| formula | symmetry | system | functional | remark | result | lab value |
|---|---|---|---|---|---|---|
| CsVOBrCl3 | P1, No. 1 | +2% (100) biaxial strain, out-of-plane dimension fixed | r2SCAN meta-GGA | doubtful | total (electronic + ionic) dielectric constant 6.5 | - |
| Sr2Au | Fm-3m | - | N12 | - | lowest ω_opt(Γ) (< 0 if imaginary) 78.68 cm^-1 | - |
| ZrCr2SiC4 | P3m1 | on the lattice of TiCr2SiC4 | DFT (PBEsol) | without LO-TO splitting | highest Γ-point phonon frequency 763 cm^-1 | - |
| HfPdCuSi2 | I-4m2, No. 119 | - | MACE-MPA-0 (machine-learned potential) | - | bulk elastic modulus 165 GPa | - |
| TiNb2Si2C5 | P3m1, No. 156 | - | r2SCAN-L | - | heat of formation -0.13 eV/atom | - |
| ZrCuAl | P-6m2, No. 187 | - | r2SCAN meta-GGA | doubtful: two programs disagree under PBEsol | ħω_p (directional average) 2.533 eV; Drude plasma frequency for light polarized in the basal plane 2.847 eV; Drude plasma frequency for light polarized along c 1.746 eV; direction-averaged ρλ 29.16 10⁻¹⁶ Ω m²; ρλ figure of merit for c-axis transport 50.15 10⁻¹⁶ Ω m² | - |
| Ge2As2S2Te3 | R3m, No. 160 | - | rVV10 | - | heat of formation -0.08 eV/atom | - |
| GaAlB3N5 | R3m, No. 160 | - | PET-OMAD-S (machine-learned potential) | - | cell volume per atom 7.8 A^3/atom | - |
| LiCu2SbS4 | I-42m, No. 121 | - | SevenNet-l3i5 (machine-learned potential) | - | bulk elastic modulus 51 GPa | - |
| CaNiZn4 | P-6m2, No. 187 | - | r2SCAN meta-GGA | - | DOS within ~0.2 eV of EF 0.450 states/eV per atom; ħω_p (directional average) 5.526 eV; Drude plasma frequency for light polarized in the basal plane 4.865 eV; Drude plasma frequency for light polarized along c 6.654 eV; direction-averaged ρλ 11.83 10⁻¹⁶ Ω m²; (ρλ)_ab 14.46 10⁻¹⁶ Ω m² | - |
| CaCu4In | F-43m | +0.75% uniaxial strain along [001] | r2SCAN meta-GGA | - | cell volume per atom 15.5 A^3/atom | - |
| Cs2ScAlTe4 | C2, No. 5 | - | GAM | - | directional harmonic mean hole mass ⟨1/mh*⟩⁻¹ 1.055 m_e | - |
| zinc oxide (ZnO) | - | +2.4% (10-10) biaxial strain, out-of-plane dimension fixed | DD-r2SCANH | - | theoretical minimum vertical band gap 3.107 eV | unstrained ZnO (wurtzite, P63mc): band gap 3.37 eV |
| MgZn3Se2Te2 | P3m1, No. 156 | -3.6% (0001) biaxial strain, out-of-plane dimension fixed | evGW@r2SCAN | - | theoretical minimum vertical band gap 2.385 eV | - |
| barium yttrium tantalate (Ba2YTaO6) | C2/m, No. 12 | - | DFT (PBEsol) | - | cell volume per atom 14.8 A^3/atom | - |
| Y2SiMoO8 | I-4, No. 82 | +2.4% (001) biaxial strain, out-of-plane dimension fixed | DFT (PBEsol) | - | theoretical minimum vertical band gap 2.409 eV | - |
| TiNbMoCu | F-43m | +0.5% biaxial strain in the (001) plane | HSEsol | without LO-TO splitting | highest Γ-point phonon frequency 245 cm^-1 | - |
| LaGaAl3 | I4mm | - | HSE06 hybrid DFT | - | heat of formation -0.49 eV/atom | - |
| MoSnO4 | P213, No. 198 | -1.5% (001) biaxial strain | DFT (PBEsol) | - | lowest ω_opt(Γ) (< 0 if imaginary) 50.53 cm^-1; ε∞ (isotropic average) 4.872; orientationally averaged refractive index in the long-wavelength limit 2.207 | - |
| HfZrO4 | Pmmn | +2.25% shear strain between [010] and [100] | HSE06 hybrid DFT | - | theoretical VBM–CBM gap 5.85 eV | - |
| Li2Tl2STe3 | C2 | - | optB88-vdW | - | cell volume per atom 32.0 A^3/atom | - |
| Cd4SSe2Te | R3m, No. 160 | +1% (10-10) biaxial strain | Stillinger-Weber (force field) | - | cell volume per atom 28.7 A^3/atom | - |
| MgZnSSe | R3m | - | HSE06 hybrid DFT | - | theoretical VBM–CBM gap 3.05 eV | - |
| Pt5Zn | Cmmm | - | r2SCAN meta-GGA | - | DOS within ~0.2 eV of EF 0.780 states/eV per atom | - |